Calculated properties

(100) LaCoIrGe$_{2}$ surface in I$\bar{4}$m2, t$_{film}$ = 4.1 Å by HSE06 → computed bandgap energy 0.0 eV
Ni$_{2}$InSn in Pmm2, neutral Ni on the Sn site (Ni$_{Sn}$) (site 2 of 3), 24-atom cell, chemical potentials of the pure elements by SevenNet-0 (machine-learned potential) → formation enthalpy 2.3 eV
FeSi$_{4}$As$_{2}$P$_{2}$ in P1 by SevenNet-l3i5 (machine-learned potential) → volume per atom 17 Å³ per atom
(0001) Ni$_{2}$ZnAl$_{2}$ surface in P$\bar{3}$m1, t$_{film}$ = 14.6 Å by PBEsol → work function 4.3 eV